Computed values

a Ga vacancy with added 3 H near the interface of amorphous SiO2 on amorphous InGaZnO4 (model 2), 2.4 Å into the amorphous InGaZnO4 from interface 1; hybrid DFT (HSE06) (remark: one site in one model; includes a wider rearrangement of the stack; an unsure charge correction; not checked against measurements); energy gained by binding 3 separate interstitial H atoms from 5.0 Å into a-InGaZnO4 (positive if bound), E_F at the top of the a-InGaZnO4 valence band -0.23 eV